DFT results

crystal; space group; system; functional; remark; result
Ca2Mg3Pd; R-3m; Zn_Mg, doped with 16.7% zinc; r²SCAN+rVV10; -; average DOS within approximately ±0.4 eV of the Fermi level 0.571 states/eV per atom
SrMnF6; R-3m; -; r²SCAN+rVV10; -; net magnetic moment μ 0.38 Bohr magnetons per atom
Ti2In3(110) surface; P4/m; 9.5 Å slab; r²SCAN; -; E_vac − EF 4.21 eV
PtVMoSe6; Cm; sheet, 2 layers; r²SCAN+rVV10; -; energy of cleavage 0.49 J m-2
Ti2CoAl; I4/mmm; -; BEEF-vdW; -; "average DOS within approximately ±0.4 eV of the Fermi level 1.056 states/eV per atom; degree of spin polarisation around EF 6.27 %; largest atomic spin magnetic moment 0.628 μB"
Ba2AuO2I(11-20) surface; R-3m; 8.7 Å slab; rev-vdW-DF2; doubtful: it includes the strain energy of another functional's geometry; surface energy 0.51 J m-2
CoNi4Cu5; C2/m; (100) surface, 12.4 Å film; WC; -; E_vac − EF 4.26 eV
Bi5Se8(001) surface; F-43m; 17.9 Å slab; HSE; -; theoretical E_gap 0.00 eV
Zr5Ti3N8; Cmm2; Hf_Zr (site 1 of 4), 1 out of 10; r²SCAN+SOC; doubtful: it includes the strain energy of another functional's geometry; substitution energy -0.06 eV
Pd20Te7; R-3; Zn_Pd (site 3 of 4), 1 out of 20; SG4; doubtful: it includes the strain energy of another functional's geometry; substitution energy 0.06 eV
8H-ZnS; P63mc; I_S (site 1 of 4), 1 out of 32; HSE; -; theoretical HOMO-LUMO energy gap ΔEHL 0.000 eV
Pd2Au3In8; Cmmm; -; HSE; -; theoretical E_gap 0.00 eV